Simulation summary

Compound & Symmetry & Case & Method & Remark & Result \\
\hline
LuRh3C & Pm-3m & r2SCAN structure & r2SCAN + Boltzmann transport with a constant mean free path & this method missed its lab check; the mean Hall coefficient's sign depends on the scattering that is assumed; the bands' parts of the mean Hall coefficient nearly cancel, so unequal scattering could change even its sign & ordinary Hall coefficient for ω_cτ ≪ 1 at 295 K (R_H < 0 for electrons) -15.5 ×10⁻¹⁰ m³/C \\
triclinic Lu₄B₃C₄ & #2 & relaxed using the r2SCAN functional, a the shortest axis and c the longest & PBEsol + Boltzmann transport with a constant relaxation time & the same calculation in r2SCAN missed its lab check on Hall coefficients for a constant mean free path; the mean Hall coefficient's sign depends on the scattering that is assumed; so anisotropic that a polycrystal's value can lie far from the mean & ordinary R_H at 295 K (low-field limit, directional average, negative if electron-like) 0.440 ×10⁻¹⁰ m³/C \\
orthorhombic Rh₄Pb₅ & #69 & relaxed using the r2SCAN functional, a the shortest axis and c the longest & r2SCAN with spin–orbit coupling + Boltzmann transport with a constant relaxation time & the same calculation in r2SCAN missed its lab check on Hall coefficients for a constant mean free path; a component's sign depends on the scattering that is assumed & low-field Hall coefficient R_0 for H ∥ a at T = 295 K 3.75 ×10⁻¹⁰ m³/C; ordinary low-field Hall coefficient R_H for B ∥ b at 295 K (negative for electrons) 4.04 ×10⁻¹⁰ m³/C; R_H (ordinary, B → 0, B ∥ c, T = 295 K, negative if electron-like) 4.05 ×10⁻¹⁰ m³/C; ordinary R_H at 295 K (low-field limit, directional average, negative if electron-like) 3.94 ×10⁻¹⁰ m³/C \\
orthorhombic CrB₄ & #58 & relaxed using the r2SCAN functional, c the shortest axis and b the longest & PBEsol + Boltzmann transport with a constant relaxation time & the same calculation in r2SCAN missed its lab check on Hall coefficients for a constant mean free path; so anisotropic that a polycrystal's value can lie far from the mean & low-field Hall coefficient R_0 for H ∥ a at T = 295 K -0.839 ×10⁻¹⁰ m³/C; ordinary low-field Hall coefficient R_H for B ∥ b at 295 K (negative for electrons) -17.5 ×10⁻¹⁰ m³/C; R_H (ordinary, B → 0, B ∥ c, T = 295 K, negative if electron-like) 9.04 ×10⁻¹⁰ m³/C; ordinary R_H at 295 K (low-field limit, directional average, negative if electron-like) -3.11 ×10⁻¹⁰ m³/C \\
cubic Ta₃Sn & #223 & r2SCAN-relaxed structure & HSE06 + Boltzmann transport with a constant relaxation time & the same calculation in r2SCAN missed its lab check on Hall coefficients for a constant mean free path & ordinary Hall coefficient for ω_cτ ≪ 1 at 295 K (R_H < 0 for electrons) 4.67 ×10⁻¹⁰ m³/C \\
B2 RhAl & #221 & - & r2SCAN + Boltzmann transport with electron-phonon scattering & this method missed its lab check on Hall coefficients for a constant mean free path & ordinary Hall coefficient for ω_cτ ≪ 1 at 295 K (R_H < 0 for electrons) 2.39 ×10⁻¹⁰ m³/C; lattice-scattering-limited Hall mobility at 295 K 58 cm²/Vs \\
orthorhombic WP₂ & #36 & r2SCAN-relaxed structure, a < c < b & r2SCAN with spin–orbit coupling + Boltzmann transport with a constant relaxation time & the same calculation in r2SCAN missed its lab check on Hall coefficients for a constant mean free path; a component's sign depends on the scattering that is assumed; so anisotropic that a polycrystal's value can lie far from the mean & low-field Hall coefficient R_0 for H ∥ a at T = 295 K -17.2 ×10⁻¹⁰ m³/C; ordinary low-field Hall coefficient R_H for B ∥ b at 295 K (negative for electrons) -9.59 ×10⁻¹⁰ m³/C; R_H (ordinary, B → 0, B ∥ c, T = 295 K, negative if electron-like) -27.9 ×10⁻¹⁰ m³/C; ordinary R_H at 295 K (low-field limit, directional average, negative if electron-like) -18.2 ×10⁻¹⁰ m³/C \\
MAX-phase Zr₂InN & - & r2SCAN-relaxed structure & HSE06 + Boltzmann transport with a constant relaxation time & the same calculation in r2SCAN missed its lab check on Hall coefficients for a constant mean free path & low-field Hall coefficient R_0 for H ∥ a at T = 295 K -6.64 ×10⁻¹⁰ m³/C; R_H (ordinary, B → 0, B ∥ c, T = 295 K, negative if electron-like) -5.61 ×10⁻¹⁰ m³/C; ordinary R_H at 295 K (low-field limit, directional average, negative if electron-like) -6.29 ×10⁻¹⁰ m³/C \\
orthorhombic NiB & #63 & r2SCAN-relaxed structure, a < c < b & LAK + Boltzmann transport with a constant relaxation time & the same calculation in r2SCAN missed its lab check on Hall coefficients for a constant mean free path & low-field Hall coefficient R_0 for H ∥ a at T = 295 K 0.476 ×10⁻¹⁰ m³/C; ordinary low-field Hall coefficient R_H for B ∥ b at 295 K (negative for electrons) 3.22 ×10⁻¹⁰ m³/C; R_H (ordinary, B → 0, B ∥ c, T = 295 K, negative if electron-like) 1.59 ×10⁻¹⁰ m³/C; ordinary R_H at 295 K (low-field limit, directional average, negative if electron-like) 1.76 ×10⁻¹⁰ m³/C \\
tetragonal Zr₂Au₂In & #127 & r2SCAN-relaxed structure & HSE06 + Boltzmann transport with a constant mean free path & the same calculation in r2SCAN missed its lab check; a component's sign depends on the scattering that is assumed; so anisotropic that a polycrystal's value can lie far from the mean & low-field Hall coefficient R_0 for H ∥ a at T = 295 K 1.91 ×10⁻¹⁰ m³/C; R_H (ordinary, B → 0, B ∥ c, T = 295 K, negative if electron-like) -7.09 ×10⁻¹⁰ m³/C; ordinary R_H at 295 K (low-field limit, directional average, negative if electron-like) -1.09 ×10⁻¹⁰ m³/C \\
cubic Lu₄PdGa₁₂ & #229 & r2SCAN-relaxed structure & r2SCAN with spin–orbit coupling + Boltzmann transport with a constant relaxation time & the same calculation in r2SCAN missed its lab check on Hall coefficients for a constant mean free path & ordinary Hall coefficient for ω_cτ ≪ 1 at 295 K (R_H < 0 for electrons) -0.474 ×10⁻¹⁰ m³/C \\
CsCl-type LuCd & #221 & r2SCAN-relaxed structure & HSE06 + Boltzmann transport with a constant mean free path & the same calculation in r2SCAN missed its lab check; the mean Hall coefficient's sign depends on the scattering that is assumed & ordinary Hall coefficient for ω_cτ ≪ 1 at 295 K (R_H < 0 for electrons) 1.24 ×10⁻¹⁰ m³/C \\
orthorhombic SrNiGe & #62 & structure optimized with r2SCAN, axes chosen so that c > a > b & r2SCAN with spin–orbit coupling + Boltzmann transport with a constant relaxation time & the same calculation in r2SCAN missed its lab check on Hall coefficients for a constant mean free path; so anisotropic that a polycrystal's value can lie far from the mean & low-field Hall coefficient R_0 for H ∥ a at T = 295 K 0.362 ×10⁻¹⁰ m³/C; ordinary low-field Hall coefficient R_H for B ∥ b at 295 K (negative for electrons) -0.330 ×10⁻¹⁰ m³/C; R_H (ordinary, B → 0, B ∥ c, T = 295 K, negative if electron-like) -3.18 ×10⁻¹⁰ m³/C; ordinary R_H at 295 K (low-field limit, directional average, negative if electron-like) -1.05 ×10⁻¹⁰ m³/C \\
B2 ScIr & #221 & r2SCAN-relaxed structure & r2SCAN + Boltzmann transport with a constant mean free path & this method missed its lab check; the bands' parts of the mean Hall coefficient nearly cancel, so unequal scattering could change even its sign & ordinary Hall coefficient for ω_cτ ≪ 1 at 295 K (R_H < 0 for electrons) 1.67 ×10⁻¹⁰ m³/C \\
orthorhombic SrAg & #62 & r2SCAN-relaxed structure, b < c < a & LAK + Boltzmann transport with a constant relaxation time & the same calculation in r2SCAN missed its lab check on Hall coefficients for a constant mean free path & low-field Hall coefficient R_0 for H ∥ a at T = 295 K 3.66 ×10⁻¹⁰ m³/C; ordinary low-field Hall coefficient R_H for B ∥ b at 295 K (negative for electrons) -0.825 ×10⁻¹⁰ m³/C; R_H (ordinary, B → 0, B ∥ c, T = 295 K, negative if electron-like) 1.95 ×10⁻¹⁰ m³/C; ordinary R_H at 295 K (low-field limit, directional average, negative if electron-like) 1.59 ×10⁻¹⁰ m³/C \\
monoclinic ordered Zr₀.₅Ti₀.₅Te₂ & #10 & r2SCAN-relaxed structure, b < c < a & LAK + Boltzmann transport with a constant mean free path & the same calculation in r2SCAN missed its lab check; without dispersion, so weakly bound layers or chains may lie too far apart; so anisotropic that a polycrystal's value can lie far from the mean & ordinary R_H at 295 K (low-field limit, directional average, negative if electron-like) -37.5 ×10⁻¹⁰ m³/C \\
tetragonal PtTl₂ & #140 & r2SCAN-relaxed structure & PBEsol + Boltzmann transport with a constant relaxation time & the same calculation in r2SCAN missed its lab check on Hall coefficients for a constant mean free path; a component's sign depends on the scattering that is assumed & low-field Hall coefficient R_0 for H ∥ a at T = 295 K 1.44 ×10⁻¹⁰ m³/C; R_H (ordinary, B → 0, B ∥ c, T = 295 K, negative if electron-like) -2.77 ×10⁻¹⁰ m³/C; ordinary R_H at 295 K (low-field limit, directional average, negative if electron-like) 0.034 ×10⁻¹⁰ m³/C \\
rhombohedral YNi₁₂B₆ & #166 & r2SCAN-relaxed structure & PBEsol + Boltzmann transport with a constant mean free path & the same calculation in r2SCAN missed its lab check & low-field Hall coefficient R_0 for H ∥ a at T = 295 K -1.09 ×10⁻¹⁰ m³/C; R_H (ordinary, B → 0, B ∥ c, T = 295 K, negative if electron-like) 1.26 ×10⁻¹⁰ m³/C; ordinary R_H at 295 K (low-field limit, directional average, negative if electron-like) -0.308 ×10⁻¹⁰ m³/C \\
W2CoB2 & Immm & r2SCAN structure, axes a < b < c & r2SCAN with spin–orbit coupling + Boltzmann transport with a constant mean free path & the same calculation in r2SCAN missed its lab check; the mean Hall coefficient's sign depends on the scattering that is assumed & low-field Hall coefficient R_0 for H ∥ a at T = 295 K 1.16 ×10⁻¹⁰ m³/C; ordinary low-field Hall coefficient R_H for B ∥ b at 295 K (negative for electrons) -0.623 ×10⁻¹⁰ m³/C; R_H (ordinary, B → 0, B ∥ c, T = 295 K, negative if electron-like) 1.55 ×10⁻¹⁰ m³/C; ordinary R_H at 295 K (low-field limit, directional average, negative if electron-like) 0.699 ×10⁻¹⁰ m³/C \\
cubic NaPt₃O₄ & #223 & r2SCAN-relaxed structure & HSE06 + Boltzmann transport with a constant relaxation time & the same calculation in r2SCAN missed its lab check on Hall coefficients for a constant mean free path & ordinary Hall coefficient for ω_cτ ≪ 1 at 295 K (R_H < 0 for electrons) 1.09 ×10⁻¹⁰ m³/C \\
hexagonal HfPtAl & #190 & r2SCAN-relaxed structure & r2SCAN with spin–orbit coupling + Boltzmann transport with a constant mean free path & the same calculation in r2SCAN missed its lab check; so anisotropic that a polycrystal's value can lie far from the mean & low-field Hall coefficient R_0 for H ∥ a at T = 295 K 1.39 ×10⁻¹⁰ m³/C; R_H (ordinary, B → 0, B ∥ c, T = 295 K, negative if electron-like) 22.4 ×10⁻¹⁰ m³/C; ordinary R_H at 295 K (low-field limit, directional average, negative if electron-like) 8.41 ×10⁻¹⁰ m³/C \\
monoclinic La₄Si₄I₃ & #12 & r2SCAN-relaxed structure, b < c < a & LAK + Boltzmann transport with a constant mean free path & the same calculation in r2SCAN missed its lab check; without dispersion, so weakly bound layers or chains may lie too far apart; may not be converged; so anisotropic that a polycrystal's value can lie far from the mean; numerically unsure, as it hardly conducts in one direction & ordinary R_H at 295 K (low-field limit, directional average, negative if electron-like) 2.87 ×10⁻¹⁰ m³/C \\
C15 CsBi₂ & - & r2SCAN-relaxed structure & HSE06 + Boltzmann transport with a constant mean free path & the same calculation in r2SCAN missed its lab check; without dispersion, so weakly bound layers or chains may lie too far apart & ordinary Hall coefficient for ω_cτ ≪ 1 at 295 K (R_H < 0 for electrons) -0.430 ×10⁻¹⁰ m³/C \\
tetragonal HfSiTe & #129 & r2SCAN-relaxed structure & r2SCAN with spin–orbit coupling + Boltzmann transport with a constant mean free path & the same calculation in r2SCAN missed its lab check; without dispersion, so weakly bound layers or chains may lie too far apart; so anisotropic that a polycrystal's value can lie far from the mean & low-field Hall coefficient R_0 for H ∥ a at T = 295 K -8.90 ×10⁻¹⁰ m³/C; R_H (ordinary, B → 0, B ∥ c, T = 295 K, negative if electron-like) 0.561 ×10⁻¹⁰ m³/C; ordinary R_H at 295 K (low-field limit, directional average, negative if electron-like) -5.75 ×10⁻¹⁰ m³/C \\
hexagonal LiCo₆Ge₆ & #191 & r2SCAN-relaxed structure & HSE06 + Boltzmann transport with a constant mean free path & the same calculation in r2SCAN missed its lab check; the mean Hall coefficient's sign depends on the scattering that is assumed; so anisotropic that a polycrystal's value can lie far from the mean & low-field Hall coefficient R_0 for H ∥ a at T = 295 K 1.75 ×10⁻¹⁰ m³/C; R_H (ordinary, B → 0, B ∥ c, T = 295 K, negative if electron-like) -5.09 ×10⁻¹⁰ m³/C; ordinary R_H at 295 K (low-field limit, directional average, negative if electron-like) -0.528 ×10⁻¹⁰ m³/C \\
B33 ZrNi & #63 & r2SCAN-relaxed structure, a < c < b & HSE06 + Boltzmann transport with a constant mean free path & the same calculation in r2SCAN missed its lab check; the lattice has imaginary phonons at 295 K in one or more functionals; a component's sign depends on the scattering that is assumed & low-field Hall coefficient R_0 for H ∥ a at T = 295 K -1.74 ×10⁻¹⁰ m³/C; ordinary low-field Hall coefficient R_H for B ∥ b at 295 K (negative for electrons) 0.202 ×10⁻¹⁰ m³/C; R_H (ordinary, B → 0, B ∥ c, T = 295 K, negative if electron-like) -2.55 ×10⁻¹⁰ m³/C; ordinary R_H at 295 K (low-field limit, directional average, negative if electron-like) -1.36 ×10⁻¹⁰ m³/C \\
pyrite-type PtBi₂ & - & r2SCAN-relaxed structure & r2SCAN + Boltzmann transport with a constant relaxation time & this method missed its lab check on Hall coefficients for a constant mean free path; without dispersion, so weakly bound layers or chains may lie too far apart; the mean Hall coefficient's sign depends on the scattering that is assumed & ordinary Hall coefficient for ω_cτ ≪ 1 at 295 K (R_H < 0 for electrons) -3.11 ×10⁻¹⁰ m³/C \\
hexagonal LiPd & #187 & r2SCAN-relaxed structure & LAK + Boltzmann transport with a constant mean free path & the same calculation in r2SCAN missed its lab check; so anisotropic that a polycrystal's value can lie far from the mean & low-field Hall coefficient R_0 for H ∥ a at T = 295 K -2.30 ×10⁻¹⁰ m³/C; R_H (ordinary, B → 0, B ∥ c, T = 295 K, negative if electron-like) -1.43 ×10⁻¹⁰ m³/C; ordinary R_H at 295 K (low-field limit, directional average, negative if electron-like) -2.01 ×10⁻¹⁰ m³/C \\
Y3Ni4B4C3 & I4/mmm & r2SCAN structure & r2SCAN + Boltzmann transport with a constant mean free path & this method missed its lab check & low-field Hall coefficient R_0 for H ∥ a at T = 295 K -6.13 ×10⁻¹⁰ m³/C; R_H (ordinary, B → 0, B ∥ c, T = 295 K, negative if electron-like) -6.81 ×10⁻¹⁰ m³/C; ordinary R_H at 295 K (low-field limit, directional average, negative if electron-like) -6.35 ×10⁻¹⁰ m³/C \\
Sc9Ni5Ge8 & Immm & r2SCAN structure, axes a < b < c & r2SCAN + Boltzmann transport with a constant mean free path & this method missed its lab check; a component's sign depends on the scattering that is assumed; may not be converged; so anisotropic that a polycrystal's value can lie far from the mean & low-field Hall coefficient R_0 for H ∥ a at T = 295 K 6.57 ×10⁻¹⁰ m³/C; ordinary low-field Hall coefficient R_H for B ∥ b at 295 K (negative for electrons) -1.26 ×10⁻¹⁰ m³/C; R_H (ordinary, B → 0, B ∥ c, T = 295 K, negative if electron-like) 1.10 ×10⁻¹⁰ m³/C; ordinary R_H at 295 K (low-field limit, directional average, negative if electron-like) 2.14 ×10⁻¹⁰ m³/C \\
rock-salt YSe & Fm-3m & r2SCAN structure & r2SCAN + Boltzmann transport with a constant relaxation time & this method missed its lab check on Hall coefficients for a constant mean free path; the lattice has imaginary phonons at 295 K in one or more functionals & ordinary Hall coefficient for ω_cτ ≪ 1 at 295 K (R_H < 0 for electrons) -2.40 ×10⁻¹⁰ m³/C \\
B2 LaMg & Pm-3m & - & r2SCAN + Boltzmann transport with electron-phonon scattering & this method missed its lab check on Hall coefficients for a constant mean free path; the phonons aren't converged & ordinary Hall coefficient for ω_cτ ≪ 1 at 295 K (R_H < 0 for electrons) -1.70 ×10⁻¹⁰ m³/C; lattice-scattering-limited Hall mobility at 295 K 2.8 cm²/Vs \\